| Crystal | System | Method | Remark | log10(k/s⁻¹) from the adsorbed state at 250 °C |
|---|---|---|---|---|
| a-HfO2 slab with 6.7 surface OH per nm² | reaction Hf(NMe2)4 → HfC8H24N4(H)* (in which the surface's O-H bond parts, with what it took from the surface in brackets; Hf(NMe2)4 = tetrakis(dimethylamido)hafnium) at a full inhibitor layer of butyltrihydroxysilane (bound by Si(nBu)(OH)3 + OH* → SiC4H11O3* + H2O; 4.2 per nm²), less one molecule per cell,, 1.19 nm² slab cell, gas phase at 10 Pa | transition-state theory on HSE06-D3(BJ)//r2SCAN+rVV10 | not checked against measurements; from a constrained structure, not a true saddle; one patch of a glass that a learned potential made; the reference layer relaxed to a lower form; with estimated vibrations | 6.8 |